Within PBEsol, a neutral As vacancy (site 1 of 4) in Zr3TiAs4 (P3m1) (32-atom cell, from the pure elements) is found to have a formation energy E_f of 3.66 eV. Within vdW-DF-C09, the neutral P_Li defect in beta-lithium iron phosphate (28-atom cell, from the pure elements) (remark: doubtful: it includes the strain energy of another functional's geometry) is found to have a formation energy E_f of 6.38 eV.